Ba$_{2}$O (space group P4/nmm, #129), (100) surface / r2SCAN+rVV10 / surface energy per unit area 0.36 J/m2
Cd$_{16}$Zn$_{16}$OTe$_{31}$ (space group Cmm2, #35) / r²SCAN / mass per unit volume 5.70 g cm⁻³ / decomposition energy (negative if stable) 40 meV per atom / crystal binding energy relative to isolated atoms 2.34 eV per atom